HSE06 predicts that bismuth incorporated on the tellurium sublattice in trigonal ordered Hg₀.₂₅Zn₀.₇₅Se₀.₇₅Te₀.₂₅ in P3m1 (1 in 4) (remark: doubtful: it includes the strain energy of another functional's geometry) has a substitutional energy of 1.3 eV.